DFT results

## F₃GaK [P-1]
WC results
calculated band gap Eg: 4.9 eV

## Be₃HgS₂Se₂ [Pmm2], +0.8% biaxial strain in the (001) plane
DFT-PBEsol results
calculated band gap Eg: 1.5 eV

## AgHg₂InS₄ [I-42m], +1% uniaxial strain along [001]
DFT-HSE06 results
calculated band gap Eg: 0.9 eV

## CaMg₃O₂S₂ [C2]
DFT-HSE06 results
calculated band gap Eg: 3.7 eV